formula & symmetry & theory & result \\
\hline
monoclinic RbCdInI$_{4}$ & No. 11 & r²SCAN+rVV10 & atomic volume 42 Å³/atom \\
tetragonal Y$_{2}$Rh$_{4}$Zn$_{2}$B & No. 139 & r²SCAN & minimum rhodium–boron bond distance d$_{min}$ 2.09 angstrom; minimum zinc–boron bond distance d$_{min}$ 2.30 angstrom; minimum yttrium–rhodium bond distance d$_{min}$ 2.87 angstrom \\
monoclinic Y$_{4}$Ni$_{3}$C$_{5}$ & No. 12 & r²SCAN & plasma frequency 2.26 eV; root-mean-square Fermi velocity 2.52 ×10⁵ m/s; ρλ 26.2 ×10⁻¹⁶ Ω m²; ω$_{p}$,min 1.60 eV; maximum plasma frequency 2.84 eV; product of resistivity and electron mean free path along the most favourable axis 18.6 ×10⁻¹⁶ Ω m² \\
orthorhombic Sc$_{2}$Rh$_{2}$Al & No. 71 & r²SCAN & atomic volume 18 Å³/atom \\
KAsO3 & P-1 & r²SCAN & second-order elastic constant C$_{45}$ 2.9 GPa; second-order elastic constant C$_{46}$ -1.2 GPa; second-order elastic constant C$_{56}$ -1.7 GPa \\
monoclinic Ga$_{2}$Ti$_{2}$O$_{7}$ & No. 14 & r²SCAN & electronic band gap at the r2SCAN level without SOC 3.76 eV \\
monoclinic CsBi & No. 14 & r²SCAN+rVV10 shifted to the HSE06 gap & calculated optical absorption onset relative to E$_{g}$ 0.15 eV; threshold energy for direct absorption of 10 per micrometer 1.58 eV; linear absorption coefficient (direct transitions, 589 nm) 30 per μm; ideal solar conversion efficiency of a 0.5 micron thick PV cell without phonon-assisted absorption 21.0 % \\
half-Heusler YPdSb & F-43m & r²SCAN & formation energy -1.2 eV atom⁻¹ \\
orthorhombic HfZr$_{5}$In$_{6}$ & No. 71 & r²SCAN & CIELAB lightness L* 73; CIE 1976 a* coordinate 3; yellowness (b*) 1; C* (CIELAB color) 3 \\
Hf3MnPt12 & P4/mmm & r²SCAN & formation energy -1.0 eV atom⁻¹ \\
EuGaF6 & Fm-3m & r²SCAN & formation energy -3.4 eV atom⁻¹ \\
TlBiMnF6 & P-31c & r²SCAN+U & average Bader volume of Tl 32.6 Å³; average Bader volume of Bi 18.5 Å³; average Bader volume of Mn 10.2 Å³; average Bader volume of F 17.8 Å³ \\